Simulation summary

Formula; System; Method; Remark; Mean tilt of the tails from the surface normal [degrees]
uncovered (110) surface of TiO2 with the rutile structure; ordered monolayer of the thiol C12H23F3S (R-SH → RS* + H*, R = 12,12,12-trifluorododecyl, H* on a surface anion), coverage 3.92 molecules nm⁻², 3 per surface cell; rev-vdW-DF2; "this kind of calculation missed its lab check; sensitive to the slab's thickness; such tilts were far too large; not every molecule is bonded to the surface; protons moved, so the layer isn't quite the equation's product"; 44.7
bare Au(111) surface; ordered monolayer of the alcohol C12H26O (R-OH → RO* + ½ H2, R = dodecyl), coverage 5.49 molecules nm⁻², 2 per surface cell; rev-vdW-DF2; "this kind of calculation missed its lab check; such tilts were far too large; without the herringbone reconstruction"; 22.5
bare tetragonal SrTiO3(001), TiO2-ended; ordered monolayer of the amine C6H7N (R-NH2 → RNH2*, R = phenyl), coverage 2.2 molecules nm⁻², 2 per surface cell; rev-vdW-DF2; "this kind of calculation missed its lab check; such tilts were far too large"; 72.5
bare Pt(111); ordered monolayer of the phosphonic acid C12H11O3P (R-PO(OH)2 → RPO3H* + ½ H2, R = biphenyl-4-yl), 5 molecules per nm², 2 per cell; rev-vdW-DF2; "this kind of calculation missed its lab check; such tilts were far too large; includes a rearrangement of the surface"; 3.5
bare Ni(111) surface; ordered monolayer of the phosphonic acid C6H7O3P (R-PO(OH)2 → RPO3* + H2, R = phenyl), coverage 3.85 molecules nm⁻², 2 per surface cell; rev-vdW-DF2; "this kind of calculation missed its lab check; such tilts were far too large"; 11
(110) face of Si with one Si–H bond per top-layer atom; ordered monolayer of the alkyne C14H26 (Si-H* + R-C≡CH → Si-CH=CHR*, R = dodecyl), coverage 4.79 molecules nm⁻², 2 per surface cell; rev-vdW-DF2; "this kind of calculation missed its lab check; such tilts were far too large"; 35.5
bare Cu(100) surface; ordered monolayer of the carboxylic acid C7HF5O2 (R-COOH → RCOO* + ½ H2, R = pentafluorophenyl), coverage 3.94 molecules nm⁻², 2 per surface cell; rev-vdW-DF2; "this kind of calculation missed its lab check; such tilts were far too large"; 11
bare Ta(110); ordered monolayer of the alcohol C18H38O (R-OH → RO* + ½ H2, R = octadecyl), 5.21 molecules per nm², 2 per cell; rev-vdW-DF2; "this kind of calculation missed its lab check; such tilts were far too large"; 24
bare WC(0001), ending in W; ordered monolayer of the amine C8H19N (R-NH2 → RNH2*, R = octyl), 5.47 molecules per nm², 2 per cell; rev-vdW-DF2; "this kind of calculation missed its lab check; such tilts were far too large"; 23
bare (10-10)-oriented GaN surface; ordered monolayer of the phosphonic acid C7H9O3P (R-PO(OH)2 → RPO3H* + H*, R = benzyl, H* on a surface anion), coverage 2.43 molecules nm⁻², 2 per surface cell; rev-vdW-DF2; "this kind of calculation missed its lab check; such tilts were far too large; protons moved, so the layer isn't quite the equation's product"; 86.5
hydroxylated (0001) surface of α-Al2O3 with a bridging OH coverage of 15.3 per nm²; ordered monolayer of the aminosilane C10H16F9NSi (O-H* + R-SiMe2(NMe2) → O-SiMe2R* + HNMe2, R = 1H,1H,2H,2H-perfluorohexyl), coverage 2.56 molecules nm⁻², 2 per surface cell; rev-vdW-DF2; "this kind of calculation missed its lab check; such tilts were far too large"; 36.5